First-principles data

At the harmonic transition-state theory on RPBE//rev-vdW-DF2 level, the reaction Ta(CH3)3Cl2* + H* → Ta(CH3)3Cl* + HCl* on Si-terminated TaSi2(10-12) precovered with 13.8 H per nm² (1.53 nm² cell) (remark: the surface itself rearranges; the layer rearranges into a higher form than its reference, and a lower one may exist; may be too fast, as any rise to the separated fragments isn't counted) shows a lg(kf/s⁻¹) at 200 °C, site-normalised, unit coverages of -9.5, a lg(kf/s⁻¹) at 300 °C, site-normalised, unit coverages of -5.5 and a lg(kf/s⁻¹) at 400 °C, site-normalised, unit coverages of -2.6.

At the harmonic transition-state theory on RPBE//rev-vdW-DF2 level, Ta(CH₃O)₃(NH₂)(ads) → Ta(CH₃O)₂(NH₂)(ads) + CH₃O(ads) on ε-TaN(10-11) (N termination) shows a log10(kf/s⁻¹) at 200 °C of 5.3, a log10(kf/s⁻¹) at 300 °C of 6.8, a log10(kf/s⁻¹) at 400 °C of 7.8 and a log10 of the site-normalized backward rate constant in s⁻¹ at unit coverages, 300 °C of 4.4.